Simulation summary

| Crystal | Symmetry | Theory | Result |
|---|---|---|---|
| ClO₂W | C2/m | r²SCAN | formation energy -1.79 eV/atom |
| F₄FeH | Cc | r2SCAN+U | largest altermagnetic splitting 0.35 eV; mean altermagnetic splitting 0.036 eV; lead of the best altermagnetic order over the best other 19.2 meV per magnetic atom |
| ordered Cs₀.₆Na₀.₄Cl | P4̄m2 | r2SCAN+rVV10 | magnetic moment 0.00 μB/atom |
| K2RuS2 | Immm | r²SCAN | formation energy -0.82 eV/atom |